First-principles data

| Compound | Symmetry | Functional | Result |
|---|---|---|---|
| monoclinic KBaAsS4 | #11 | r2SCAN+rVV10 | field gradient Vzz (K) 0.91 ×10²¹ V/m²; field gradient's asymmetry (K) 0.90; quadrupole coupling size (K) 1.32 MHz; highest NQR line (K) 0.745 MHz; field gradient Vzz (Ba) -7.16 ×10²¹ V/m²; field gradient's asymmetry (Ba) 0.09 |
| tetragonal Sr2CaPN | #123 | r²SCAN | field gradient Vzz (Sr) -21.3 ×10²¹ V/m²; field gradient's asymmetry (Sr) 0.06; quadrupole coupling size (Sr) 157 MHz; highest NQR line (Sr) 26.1 MHz; field gradient Vzz (Ca) -12.7 ×10²¹ V/m²; field gradient's asymmetry (Ca) 0.00 |
| tetragonal Hf2WZn intermetallic | #123 | r²SCAN | field gradient Vzz (Hf) 5.52 ×10²¹ V/m²; field gradient's asymmetry (Hf) 0.00; quadrupole coupling size (Hf) 450 MHz; highest NQR line (Hf) 96.4 MHz; field gradient Vzz (W) 24.5 ×10²¹ V/m²; field gradient's asymmetry (W) 0.00 |
| monoclinic C19H17BrO2 | #4 | r2SCAN+rVV10 | field gradient Vzz (Br) 73.7 ×10²¹ V/m²; field gradient's asymmetry (Br) 0.12; quadrupole coupling size (Br) 550 MHz; highest NQR line (Br) 276 MHz |
| W2CrB2 | P4/mbm | r²SCAN | field gradient Vzz (B) 0.28 ×10²¹ V/m²; field gradient's asymmetry (B) 0.62; quadrupole coupling size (B) 0.270 MHz; highest NQR line (B) 0.144 MHz |
| orthorhombic ordered Mg0.5Zn0.5Ga | #63 | r²SCAN | field gradient Vzz (Mg) -0.14 ×10²¹ V/m²; field gradient's asymmetry (Mg) 0.89; quadrupole coupling size (Mg) 0.657 MHz; highest NQR line (Mg) 0.177 MHz; field gradient Vzz (Zn) 0.53 ×10²¹ V/m²; field gradient's asymmetry (Zn) 0.32 |
| MnAlO3 | P-1 | r2SCAN+U | field gradient Vzz (Mn) -2.30 ×10²¹ V/m²; field gradient's asymmetry (Mn) 0.51; quadrupole coupling size (Mn) 18.3 MHz; highest NQR line (Mn) 5.26 MHz; field gradient Vzz (Al) -0.84 ×10²¹ V/m²; field gradient's asymmetry (Al) 0.49 |
| tetragonal Mg5Au4Sn intermetallic | #123 | r²SCAN | field gradient Vzz (Sn) -6.02 ×10²¹ V/m²; field gradient's asymmetry (Sn) 0.00 |